With r²SCAN, we obtain for LiNi7Mo8O32 in P2 a density of 4.87 g/cm³, an energy above competing phases of 11 meV/atom and a cohesive energy of 5.40 eV/atom. Calculations on Nd3BeAlSe3S4 in P63mc with r²SCAN yield a density of 4.97 g/cm³ and an energy above competing phases of -4 meV/atom. With r²SCAN, we obtain for Cr2B in Fddd a largest atomic moment of 1.15 μB, a magnetisation of 0.00 T, a size of the spin polarisation at Fermi level of 0.00 % and a lead of parallel spins over the best other order of -11 meV per magnetic atom. With r²SCAN, we obtain for the (0001) surface of Sc2Hf4Re9Al3 in R-3m a surface energy of 2.32 J/m2. With r²SCAN, we obtain for Ni4GaSi7 in I-42m a shear modulus of 74 GPa and a Young's modulus of 194 GPa. With r2SCAN+U+rVV10, we obtain for Tl2Ti5O11 in P21/m a bulk modulus of 41 GPa. With r²SCAN, we obtain for NdSm2Ta3O12 in P2/c (remark: without LO-TO splitting) a top optical phonon of 811 cm-1. With r2SCAN+U, we obtain for Li2MoO4 in I-42d a density of 3.31 g/cm³ and an energy above competing phases of 17 meV/atom. As measured, Li2MoO4 (R-3) has a density of 3.03 g/cm³ (single crystal). With r²SCAN, we obtain for KCu2Rh6O12 in C2/m a density of 5.96 g/cm³, an energy above competing phases of 101 meV/atom, a cohesive energy of 4.48 eV/atom and a states at Fermi level of 0.33 per eV per atom. With r²SCAN, we obtain for YAsS in Pnma a theoretical band gap of 0.00 eV. Calculations on Hf5Ru3 in P4/mmm with r²SCAN yield a volume of 18.0 Å³/atom. Calculations on Ga12Al11ReN24 in R3 with r²SCAN yield a volume of 11.0 Å³/atom. With r²SCAN, we obtain for Er3Co2Ge3 in Cmcm (remark: 4f moments left out) a net moment of 0.00 μB/atom. With r2SCAN+rVV10, we obtain for a (11-20)-oriented surface of ThZr2 in P6/mmm a surface energy of 1.65 J/m2. Calculations on Sc2Se2S in Fddd with r2SCAN+rVV10 yield a shear modulus of 39 GPa and a Young's modulus of 95 GPa. Calculations on a (100)-oriented surface of Hf2O(AsO4)2 in Cmce with r²SCAN yield an ionization energy of 7.89 eV. With r²SCAN, we obtain for Ti3B8O6N8 in P3 a net moment of 0.00 μB/atom. With r²SCAN, we obtain for Fe7Co4Ga in P4/mmm (remark: the magnetic order is undecided) a net moment of 0.00 μB/atom. Calculations on Ag(i) in TlMo(PO4)3 in R-3 with r²SCAN yield a volume that one added Ag atom takes up of 8.5 Å³ and a change of the cell's net moment with one Ag atom added of 1 μB. Calculations on Zr5RuSb2 in I4/mcm with r²SCAN yield a density of 7.66 g/cm³, an energy above competing phases of 74 meV/atom, a cohesive energy of 5.64 eV/atom and a states at Fermi level of 0.96 per eV per atom. Calculations on neutral Vac(S) in Sr5Te2S3 in R-3m with r2SCAN+rVV10 yield a change of the net moment by a vacancy of 0.00 μB. With the study of a defect (r2SCAN+rVV10, against HSE06's band edges, with one trapped carrier's self-interaction removed), we obtain for interstitial H in Cs2MnAl(CN)6 in Fm-3m a defect's formation energy in mid-gap, under the growth that favours it of 1.93 eV. Calculations on a (001)-oriented surface of TaNi5Te2 in I4/mmm (spin-restricted) with r2SCAN+rVV10 yield a surface energy of 0.21 J/m2. Calculations on a (0001)-oriented surface of MnTiW4Se12 in P-6 with r²SCAN yield a surface energy of 0.04 J/m2. With r²SCAN, we obtain for TiPd2 in Immm a bulk modulus of 178 GPa. Calculations on CaAg3Zn2V2O12 in Pn-3 with r²SCAN yield an energy of formation of -1.56 eV/atom. With RPBE, we obtain for a (001)-oriented surface of Ni3Rh2AgGa4Bi in P4/nmm (slab: large) an adsorption energy of H by RPBE of 0.75 eV. With r²SCAN, we obtain for V6CrIr in I4/mmm a bulk modulus of 198 GPa. Calculations on KBaSnNbO6 in F-43m with r²SCAN yield a volume of 13.4 Å³/atom. Calculations on BiAl(AsO3)(BO3) in P21 with r²SCAN yield an energy of formation of -2.11 eV/atom. With r2SCAN+rVV10, we obtain for Ag2CdGeS4 in Pc a shear modulus of 14 GPa and a Young's modulus of 40 GPa. Calculations on a (110)-oriented surface of Rb2ZnSnO4 in C2221 with r²SCAN yield a surface energy of 0.35 J/m2.